- wurtzite magnesium telluride, (0001) plane strained biaxially by +0.75%: GW (G0W0 from PBE) calculated smallest direct gap 3.438 eV; vs lab value: unstrained MgTe (β, wurtzite, P63mc): band gap = 3.49 eV (direct)
- HfO4Ti (space group Cmmm), using the SnHfO4 cell parameters: DFT-PBE calculated smallest direct gap 2.045 eV
- AlB3N4 (space group Imm2): PBE+D4 calculated smallest direct gap 2.976 eV
- Sr2PbTiO6 (space group I4/m): HSEsol calculated smallest direct gap 3.173 eV
- Be3MgO4 (space group P3m1): HSE06@PBE calculated smallest direct gap 6.444 eV
- Ge2O8SiSn (space group Cmm2): DFT-HSE06 calculated smallest direct gap 3.692 eV
- K3Sb (tripotassium antimonide) (space group P6_3/mmc): DFT-r2SCAN calculated smallest direct gap 0.988 eV; vs lab value: band gap = 1.1 eV (hexagonal, n-type photocathode)
- BiGaGeSe4, atomically thin sheet: DFT-PBE calculated smallest direct gap 0.659 eV
- beta-MoSi2 (space group P6222): revPBE (remark: doubtful: the gap is so narrow that the bands may be crossed or inverted) calculated smallest direct gap 0.519 eV
- MoSTe (space group R3m), +2% uniaxial strain along [1-100]: HSE06@PBE calculated smallest direct gap 1.771 eV
- cubic germanium(II) telluride (space group Fm-3m): PBE0 (remark: doubtful: the step to a band edge, which was taken from another method's bands, may not hold here) calculated smallest direct gap 0.846 eV
- AlN3Sc2 (space group I4/mmm): SCAN calculated smallest direct gap 0.814 eV